- TlPd3O4 in Fm-3m, cubic: HSE06 electronic permittivity 7.90, refractive index 2.81, birefringence 0.000, reflectance below the gap 0.226, electronic polarisability 18.5 Å³ per formula unit
- ScPS4 in P-1, triclinic: r²SCAN and r²SCAN+rVV10 electronic permittivity 5.49, ionic permittivity 3.16, refractive index 2.34, birefringence 0.455, reflectance below the gap 0.162, electronic polarisability 18.9 Å³ per formula unit
- EuPSe3 in P21/c, monoclinic: HSE06 electronic permittivity 6.26, refractive index 2.50, birefringence 0.043, reflectance below the gap 0.184, electronic polarisability 19.6 Å³ per formula unit
- GeO2N in Pm, monoclinic: r²SCAN and r²SCAN+rVV10 electronic permittivity 2.58, ionic permittivity 2.21, refractive index 1.61, birefringence 0.147, reflectance below the gap 0.054, electronic polarisability 4.67 Å³ per formula unit